Formula & Space group & Case & Functional & Remark & Surface energy [J/m²] \\
\hline
(001)-oriented triclinic PtTeCl2 surface & P-1 & - & r2SCAN+rVV10 & - & 0.17 \\
RbSH & P21/m & (111) surface & r²SCAN & - & 0.16 \\
(001)-oriented tetragonal Bi2Sc4O surface & I4/mmm & - & r²SCAN & - & 0.52 \\
SrGa2O4 & P63 & (11-20) surface & r²SCAN & - & 1.27 \\
(11-20)-oriented trigonal AlGaN2 surface & P3m1 & - & r²SCAN & - & 2.21 \\
(112)-oriented tetragonal Zr3Y2Si4 surface & P4_12_12 & - & r²SCAN & - & 1.90 \\
(10-17)-oriented rhombohedral Ni9Mg2La surface & R-3m & - & r²SCAN & - & 1.89 \\
(201)-oriented orthorhombic V2CeO5 surface & Pbam & - & r²SCAN & - & 1.31 \\
Hf2AlN MAX phase & P63/mmc & (10-11) surface & r²SCAN & - & 1.86 \\
(101)-oriented monoclinic GaNi2Mg2 surface & C2/c & no spin & r²SCAN & - & 1.28 \\
(211)-oriented cubic Zr2Sc2O7 surface & Fd-3m & - & r²SCAN & perhaps lowered by a distortion & 0.94 \\
(010)-oriented monoclinic CuSi2P3 surface & Cc & - & r²SCAN & - & 0.92 \\